Simulation summary

Crystal	System	Functional	Remark	log₁₀ of the forward rate constant k$_f$ (s⁻¹) at 200 °C	log₁₀ of the forward rate constant k$_f$ (s⁻¹) at 300 °C	log₁₀ of the forward rate constant k$_f$ (s⁻¹) at 400 °C
reaction Rh(C2H4)2(acac)* → Rh(CH3C(O)CHC(CH2)O)(C2H4)2* + H* on Rh(111) precovered with 1.3 acac per nm²	1.57 nm² cell, acac: acetylacetonate	harmonic transition-state theory on RPBE//rev-vdW-DF2	may be too fast, as any rise to the separated fragments isn't counted; the reactant is unbound in this method, so this means little	7.4	8.4	9.0